{"formula": "MoZrN", "sg": "P4/nmm", "xc": "HSE", "density of states N(E) averaged over approximately EF ± 0.2 eV [states/eV per atom]": 0.311}
{"formula": "Al2HfSc9", "sg": "P4/mmm", "case": "neutral V_Sc center (site 4 of 4), 24-atom cell", "xc": "TPSS", "density of states N(E) averaged over approximately EF ± 0.4 eV [states/eV per atom]": 1.310}
{"formula": "Zr2Se3", "sg": "R-3", "xc": "SG4", "remark": "doubtful: it includes the strain energy of another functional's geometry", "formation energy per atom [eV/atom]": -1.38}
{"formula": "MgIrSn", "sg": "P4/nmm", "xc": "GGA-PBEsol", "density of states N(E) averaged over approximately EF ± 0.4 eV [states/eV per atom]": 0.375, "G_VRH [GPa]": 33.18, "Young's modulus (Voigt–Reuss–Hill average) [GPa]": 89.27, "elastic tensor component C11 [GPa]": 179.4, "elastic tensor component C12 [GPa]": 55.99, "elastic tensor component C13 [GPa]": 56.35}
{"formula": "Mn5Ge3", "sg": "Im-3m", "experiment": "Mn5Ge3 (Mn5Si3 type, P63/mcm): saturation moment per atom = 1.56 μB", "xc": "rVV10", "magnetic moment [μ_B/atom]": 0.63}
{"formula": "Ir3Cr (111)", "sg": "Pm-3m", "case": "4.4 Å film", "xc": "mBEEF", "remark": "doubtful", "spin polarization around the Fermi energy [%]": 28.16}
{"formula": "PbFAt", "case": "Sb substituting for Pb in a sheet, 1 in 8", "xc": "HSE03", "remark": "doubtful", "ionisation energy [eV]": 5.33}
{"formula": "wolframite-type magnesium tungstate", "sg": "P2/c", "case": "Sr_W center, 1 in 8", "xc": "r²SCAN", "net spin magnetization integrated over the cell [Bohr magnetons]": 4, "largest atomic spin magnetic moment [Bohr magnetons]": 0.824}